First-principles data

r2SCAN + one-dimensional multiphonon theory with HSE06 coupling predicts that the V(C)-O(C) associate in 4H-silicon carbide (on a hexagonal C lattice site and a quasi-cubic C lattice site, respectively, total spin moment 0 μB in the +2 charge state and 1 μB in the +1 charge state) (remark: such values missed their lab check badly, and real capture can be far faster) has a σp(T = 300 K) for direct multiphonon capture of a hole at a defect of charge +1 of 8.4e-18 cm².
HISS + one-dimensional multiphonon theory with HSE06 coupling gives the Pd(Ga) defect in β-gallia (Ga site with O coordination number 6 and average bond distance 2.00 Å, supercell moment 0 μB for charge +1, 1 μB for charge 0) (remark: from an extrapolated curve; other routes probably dominate; depends on where the coupling is taken; such values missed their lab check badly, and real capture can be far faster) a direct nonradiative multiphonon electron capture cross section at T = 300 K, initial charge state +1 of 3.2e-18 cm².